G0W0@r2SCAN + r2SCAN relaxation energies run on orthorhombic YF₃, H replacing F, on the 8d site with 3 Y + 8 F neighbours at a mean 2.55 Å (remark: the host's gap may be too narrow; a doubtful quasiparticle; not converged with the cell's size; not checked against measurements) finished: transition level above valence band (+2/0) = 6.10 eV
r2SCAN meta-GGA run on wurtzite AlN (P63mc), Si on Al's site next to Zn on Al's site, in its lowest form at each charge (remark: not checked against measurements) finished: transition level above valence band (+1/0) = 0.13 eV, pressure coefficient of the transition level's height above the valence band (+1/0) = 1 meV/GPa, pressure coefficient of the transition level's depth below the conduction band (+1/0) = 41 meV/GPa
DD-r2SCAN run on monoclinic HfO2 (P21/c), La on Hf's site next to interstitial Cu, in its lowest form at each charge (remark: not checked against measurements) finished: transition level above valence band (+2/+1) = 1.22 eV, pressure coefficient of the transition level's height above the valence band (+2/+1) = -8 meV/GPa, pressure coefficient of the transition level's depth below the conduction band (+2/+1) = 16 meV/GPa
HSE06 hybrid DFT run on Ni on W's site beside a vacancy of Se in free-standing monolayer 2H-WSe2 (remark: such values missed their lab check) finished: transition level above valence band (-1/-2) = 2.24 eV, transition level below conduction band (-1/-2) = -0.17 eV, transition level relative to the vacuum level (-1/-2) = -3.23 eV
r2SCAN+rVV10 with HSE06 band edges + a hydrogenic model with r2SCAN's band mass run on wurtzite CdSe (P63mc), Bi on Cd's site (remark: spin-orbit coupling matters here, and is left out) finished: transition level above valence band (+1/0) = 1.57 eV, transition level below conduction band (+1/0) = 0.02 eV
DD-RSH-CAM run on Al8SbAs7 (F-43m), Ge on Al's site, an ordered alloy, on the 16e site with 3 As + 1 Sb neighbours at a mean 2.49 Å (remark: this method missed its lab check) finished: transition level above valence band (+1/0) = 1.65 eV, transition level below conduction band (+1/0) = 0.13 eV
DD-r2SCAN run on α-Al₂O₃ (#167), complex formed by Zn replacing Al and Si replacing Al, in its lowest form at each charge (remark: the pair may not be bound; its two charges lie on unlike sites or axes; not checked against measurements) finished: transition level above valence band (0/-2) = 8.77 eV, pressure coefficient of the transition level's height above the valence band (0/-2) = 40 meV/GPa, pressure coefficient of the transition level's depth below the conduction band (0/-2) = 10 meV/GPa
r2SCAN with HSE06 band edges run on ordered ZnSe₀.₂₅S₀.₇₅ (#215), Mg interstitial defect, an ordered alloy (remark: a lower state may be missing; the guest may have taken a host atom's site; the host's gap may be too narrow) finished: transition level above valence band (+2/0) = 2.40 eV, transition level below conduction band (+2/0) = 0.63 eV
HSE06 hybrid DFT run on 4H-SiC, complex formed by a C vacancy and Al replacing Si, on the hexagonal site of C and the quasi-cubic site of Si, net spin 1 μB at charge 0 and 0 μB at charge -1 (remark: the spin is unsure) finished: transition level above valence band (0/-1) = 2.42 eV, transition level below conduction band (0/-1) = 0.72 eV
DD-RSH-CAM run on ordered Hf₀.₅Zr₀.₅O₂ (#65), Ba replacing Hf (remark: the carriers may be the host's own; a charge may not be stable) finished: transition level above valence band (+2/+1) = 1.34 eV, transition level below conduction band (+2/+1) = 5.18 eV
DD-r2SCAN run on Si, complex formed by a Cl interstitial defect and substitutional As, net spin 1 μB at charge +1 and 0 μB at charge 0, in a metastable form at charge 0 (remark: one charge is never the lowest (negative U)) finished: transition level above valence band (+1/0) = 0.80 eV, transition level below conduction band (+1/0) = 0.35 eV
DD-RSH-CAM run on rhombohedral LaAlO₃, Ru interstitial defect (remark: a lower state may be missing; less sure for a partly filled d or f shell; r2SCAN misplaces the host's 4f levels; the host's gap may be too wide; this method missed its lab check) finished: transition level above valence band (+4/+3) = 1.05 eV, transition level below conduction band (+4/+3) = 5.37 eV, transition level above valence band (+3/+2) = 1.89 eV, transition level below conduction band (+3/+2) = 4.53 eV, transition level above valence band (+2/+1) = 2.80 eV, transition level below conduction band (+2/+1) = 3.62 eV
G0W0@r2SCAN + r2SCAN relaxation energies run on quartz-type GeO₂, Au interstitial defect (remark: a lower state may be missing; spin-orbit coupling matters here, and is left out; less sure for a partly filled d or f shell; the host's gap may be too narrow; not converged with the cell's size; not checked against measurements) finished: transition level above valence band (+1/-1) = 5.24 eV
r2SCAN meta-GGA run on alpha-quartz SiO₂, Ag replacing Si, net spin 1 μB at charge 0 and 0 μB at charge -1 (remark: this method missed its lab check) finished: transition level above valence band (0/-1) = 1.72 eV, transition level below conduction band (0/-1) = 4.89 eV
G0W0@r2SCAN + r2SCAN relaxation energies run on tetragonal PbTiO₃, Nb replacing Pb (remark: less sure for a partly filled d or f shell; the host's gap is unsure; not converged with the cell's size; not checked against measurements) finished: transition level above valence band (+3/+2) = 1.96 eV
G0W0@r2SCAN + r2SCAN relaxation energies run on Al7BN8 (Cm), Pd on Al's site, an ordered alloy, on the 4b site with 4 N neighbours at a mean 1.90 Å (remark: less sure for a partly filled d or f shell; an unsure finite-size correction; the host's gap may be too narrow; not converged with the cell's size; not checked against measurements) finished: transition level above valence band (-2/-3) = 3.95 eV
DD-r2SCAN run on gallium nitride GaN, complex formed by S replacing N and Li replacing Ga, net spin 2 μB at charge +1 and 1 μB at charge 0 finished: transition level above valence band (+1/0) = 0.64 eV, transition level below conduction band (+1/0) = 3.05 eV
HSE06 + a hydrogenic model with r2SCAN's band mass run on Bi1 Sb1 Te3 (#10), P replacing Te, an ordered alloy, on the 2n site with 1 Sb + 2 Bi neighbours at a mean 3.04 Å (remark: an unsure finite-size correction; spin-orbit coupling matters here, and is left out; this method missed its lab check) finished: transition level above valence band (0/-1) = 0.00 eV, transition level below conduction band (0/-1) = 0.63 eV
DD-RSH-CAM + a hydrogenic model with r2SCAN's band mass run on tellurobismuthite (Bi₂Te₃), Li interstitial defect (remark: a lower state may be missing; spin-orbit coupling matters here, and is left out; this method missed its lab check) finished: transition level above valence band (+1/0) = 0.70 eV, transition level below conduction band (+1/0) = 0.00 eV
r2SCAN+rVV10 + spin-orbit coupling run on isolated boron adatom on an unsupported 2H-MoSe₂ monolayer (remark: the same atoms are lower as another defect; such values missed their lab check) finished: transition level above valence band (0/-1) = 1.50 eV, transition level below conduction band (0/-1) = -0.03 eV, transition level relative to the vacuum level (0/-1) = -3.98 eV
HSE06 hybrid DFT run on trigonal LiNbO₃, Sr replacing Nb (remark: the host's gap is unsure) finished: transition level above valence band (+3/+1) = 1.54 eV, transition level below conduction band (+3/+1) = 3.59 eV, transition level above valence band (+1/-1) = 1.81 eV, transition level below conduction band (+1/-1) = 3.32 eV, transition level above valence band (-1/-3) = 2.04 eV, transition level below conduction band (-1/-3) = 3.09 eV
DD-RSH-CAM run on ordered Mg₀.₅Zn₀.₅Se (#115), Sb replacing Se, an ordered alloy (remark: this method missed its lab check) finished: transition level above valence band (+3/+1) = 0.80 eV, transition level below conduction band (+3/+1) = 2.95 eV, transition level above valence band (+1/0) = 1.15 eV, transition level below conduction band (+1/0) = 2.61 eV, transition level above valence band (0/-1) = 2.00 eV, transition level below conduction band (0/-1) = 1.76 eV
HSE06 on r2SCAN geometries run on Nb-atom interstitial in amorphous SiCN:H film material with hydrogen concentration of 39 at.%, mean over cells' lowest sites (remark: not checked against measurements; the glass is a bond-switching model; inside a band) finished: transition level above valence band (+3/+2) = -0.01 eV
HSE06 hybrid DFT run on gallium arsenide GaAs, Pt interstitial defect, in its lowest form at each charge finished: transition level above valence band (+1/0) = 0.23 eV, pressure coefficient of the transition level's height above the valence band (+1/0) = -24 meV/GPa, pressure coefficient of the transition level's depth below the conduction band (+1/0) = 141 meV/GPa